1. bare Ru(0001) versus amorphous Si3N4 with 4.3 NH2 and 4.3 NH per nm², initial uptake of tricarbonyl(2,3-dimethylbutadiene)ruthenium after the inhibitor 3-hexyne (100 Pa; a full layer wherever it stays), precursor at 10 Pa: transition-state theory on rev-vdW-DF2//r2SCAN+rVV10 (no better than guessing on published processes) (remark: this method missed its lab check on sticking probabilities; first steps on ideal surfaces, not a film's selectivity; one patch of a glass that a learned potential made; the slab has a lower form; this approach missed its lab check on selectivity; uptake on Ru(0001) is rough) log10 of the uptake rate ratio of Ru(0001) to Si3N4 at 150 °C -9.1, log10 of the uptake rate ratio of Ru(0001) to Si3N4 at 250 °C -7.8, log10 of the uptake rate ratio of Ru(0001) to Si3N4 at 350 °C -7.0